Computed values

When Gd3BiO7 (P-1) is calculated with r²SCAN, the nearest neighbours (Bi–O) is 2.06 Å and the nearest neighbours (Gd–O) is 2.24 Å.